Calculated properties

## β-LiAl [Fd-3m], +3% uniaxial strain along [111], other dimensions held
PBE results
density of states within about 0.2 eV of the Fermi energy: 0.178 states/eV per atom
average electron speed at the Fermi level: 5.748 10⁵ m/s

## Al₂CuRh [P4/mmm]
r²SCAN results
density of states within about 0.2 eV of the Fermi energy: 0.279 states/eV per atom
average electron speed at the Fermi level: 7.431 10⁵ m/s
intraband plasma frequency ω_p (isotropic average): 6.115 eV
ħω_p,ab: 5.527 eV
Drude plasma frequency for light polarized along c: 7.147 eV
direction-averaged ρλ: 11.58 10⁻¹⁶ Ω m²